Computed values

r2SCAN on HSE06 geometries predicts that the Zn vacancy complexed with substitutional Sn on the Ga site ($\mathrm{V_{Zn}}$–$\mathrm{Sn_{Ga}}$) in monoclinic InGaZnO$_4$ (space group P2/m, monoclinic) (Ga and Zn ordered in rows, charge 0, spin 1/2, about C1 symmetry, nucleus: In with 6 O at 2.13 to 2.22 Å, 2.22 Å from the atom with the most spin, the lower in isotropic coupling's size of 2 such) (remark: this charge is never the stable one) has an e²Qq/h of ¹¹⁵In of 181 MHz and a N↑ − N↓ in the atom's Voronoi cell of -0.006 electrons.